DFT results

Task: estimate the r²SCAN+rVV10 result for P6/mmm AlB2(10-11) on Amm2 BaTiO3(100).
Answer: minimum atom–atom distance between film and substrate 1.52 angstrom and interface dipole potential 0.22 eV

Task: estimate the r²SCAN+rVV10 result for La2Si2O7(011) covered by Pt3Si(10-1).
Answer: minimum atom–atom distance between film and substrate 1.66 angstrom and interface dipole potential 2.64 eV

Task: estimate the r²SCAN+rVV10 result for SiC2N4(111) covered by rhombohedral Al2O3(0001).
Answer: minimum atom–atom distance between film and substrate 1.63 angstrom

Q: What does r²SCAN+rVV10 give for MgGeP2(110) covered by Ag3Sn(100)?
A: The minimum atom–atom distance between film and substrate is 2.51 angstrom and the interface dipole potential is -0.15 eV.